Computed values

## B2NP in R3m
PET-OMAD-S (machine-learned potential) results
ΔHf: -0.38 eV per atom

## CdGaInO6Si in R3
r2SCAN results
ΔHf: -2.05 eV per atom